Q: What does HSE06 give for Au2 Cu1 Sn1 (R3m)?
A: The B_0 is 90 GPa.

Q: What does HSE06 give for Br3 K2 Rb1 (P1)?
A: The B_0 is 13 GPa.

Q: What does MACE-MPA-0 (machine-learned potential) give for ordered MoAs₀.₂₅P₀.₇₅ (Pm)?
A: The B_0 is 218 GPa.

Task: estimate the MACE-MPA-0 (machine-learned potential) result for FeAgPd5Cu2 (Fmm2).
Answer: B_0 145 GPa

Q: What does MACE-MPA-0 (machine-learned potential) give for Co2 Rh6 Ru1 (Immm)?
A: The B_0 is 261 GPa.

Task: estimate the PBEsol result for B1 Rh3 Sn1 (I4/mcm).
Answer: B_0 225 GPa

Task: estimate the PBEsol result for Ti12Al2SnPb (P3m1).
Answer: B_0 123 GPa

Task: estimate the r2SCAN result for Ca3SiO (Pm-3m).
Answer: B_0 66 GPa

Q: What does HSE06 give for C3 N4 Nb7 (P6̄m2)?
A: The B_0 is 323 GPa.

Q: What does MACE-MPA-0 (machine-learned potential) give for Nb3 W13 (Amm2)?
A: The B_0 is 337 GPa.

Q: What does PET-OMat-S (machine-learned potential) give for Ni1 Rh3 (Pmmm)?
A: The B_0 is 232 GPa.

Task: estimate the PBEsol result for Hg1 In1 P1 Se1 (R3m).
Answer: B_0 59 GPa

Task: estimate the PET-OMAD-S (machine-learned potential) result for YRu2BP (Cmcm).
Answer: B_0 189 GPa

Q: What does MACE-MPA-0 (machine-learned potential) give for Bi3 In3 Se5 Te1 (Cm)?
A: The B_0 is 29 GPa.

Task: estimate the HSE06 result for Ag1 Ba1 O2 (Cmmm).
Answer: B_0 92 GPa

Task: estimate the PET-OMAD-S (machine-learned potential) result for Zr2ZnIn (Pmmm).
Answer: B_0 100 GPa

Q: What does PET-OMAD-S (machine-learned potential) give for Al2 Cs1 K1 Te4 (C2)?
A: The B_0 is 12 GPa.

Q: What does MEAM (force field) give for Fe5 Mn1 Ni6 (Cm)?
A: The B_0 is 175 GPa.

Q: What does PBEsol give for As1 P2 Sc4 Se1 (P4/mmm)?
A: The B_0 is 100 GPa.

Q: What does MACE-MPA-0 (machine-learned potential) give for K2AcBiTe4 (P2/m)?
A: The B_0 is 24 GPa.

Task: estimate the EAM (force field) result for Ag1 Al3 Ni1 (R3m).
Answer: B_0 97 GPa

Task: estimate the rVV10 result for Pt1 S4 Te1 (P1̄).
Answer: B_0 35 GPa

Q: What does PET-OMat-S (machine-learned potential) give for Mo1 Si3 V2 Zr3 (Amm2)?
A: The B_0 is 155 GPa.

Task: estimate the PET-OMat-S (machine-learned potential) result for Nb1 W4 (C2/m).
Answer: B_0 269 GPa